Computed values

strontium hafnium platinum oxide (Sr<sub>2</sub>HfPtO<sub>6</sub>) (C2/m, monoclinic) by r2SCAN+D3(BJ)-ATM (remark: doubtful: it includes the strain energy of another functional's geometry) → formation energy -2.74 eV per atom
cadmium lead gallium oxide (CdPb<sub>3</sub>Ga<sub>4</sub>O<sub>10</sub>) (P1, triclinic) by SevenNet-0 (machine-learned potential) → shear modulus (Hill average) 14.03 GPa, Young's modulus (Hill average) 36.41 GPa, Poisson's ratio (Hill average) 0.298, longitudinal speed of sound in a polycrystal 2.728 km/s, transverse speed of sound in a polycrystal 1.464 km/s, elastic Debye temperature 191.1 K
Al3 N1 P2 (P6<sub>3</sub>mc, hexagonal) by PET-MAD-S 1.6 (machine-learned potential) (remark: without LO-TO splitting) → highest zone-center phonon frequency 738 cm⁻¹
Ge2 Hf2 S1 Se1 (P4mm, tetragonal) by r²SCAN → volume 18.1 Å³ per atom
Zr6Cr3IrPt2 (Cmmm) by r²SCAN → density 10.00 g/cm³, mean distance to the nearest neighbour 2.829 Å, lattice constant a 4.678 Å, lattice constant b 14.02 Å, lattice constant c 6.510 Å, mean distance from Pt to its 14 nearest neighbours 3.049 Å
Si2SSe3 (Cm) by vdW-DF2 → mean electron effective mass 0.76 electron masses
L12 ZrAl<sub>3</sub>, at the lattice parameters of ZrPt<sub>3</sub> by r²SCAN → density of states within about 0.2 eV of the Fermi level 0.416 states/eV per atom, mean Fermi velocity 7.648 10⁵ m/s
aluminum boride (Al<sub>2</sub>B) (P-3m1, trigonal) by LDA → lowest optical phonon at the zone centre (negative if imaginary) 273.5 cm⁻¹